r2SCAN on HSE06 geometries gives the (Se_Si–Au_Si) defect complex in diamond cubic Si (space group Fd-3m, #227) (q = +1, S = 1, approx. C3v) (remark: the ground state is unsure) a net spin on all the Au atoms of 0.35 electrons, a net spin on all the Se atoms of 0.02 electrons and a net spin on all the Si atoms of 1.63 electrons. DD-PBE0 on HSE06 geometries gives the Au_Mg defect in cubic MgO (space group Fm-3m, #225) (charge +1, spin 1, about Oh symmetry) a net spin on all the Au atoms of 0.94 electrons, a net spin on all the Mg atoms of 0.01 electrons and a net spin on all the O atoms of 1.05 electrons. r2SCAN on HSE06 geometries gives Au on Si's site in zinc-blende SiGe (space group F-43m) (an ordered alloy, charge +1, spin 1, about C1 symmetry) (remark: the ground state is unsure) a net spin on all the Au atoms of 0.30 electrons, a net spin on all the Ge atoms of 1.14 electrons and a net spin on all the Si atoms of 0.55 electrons.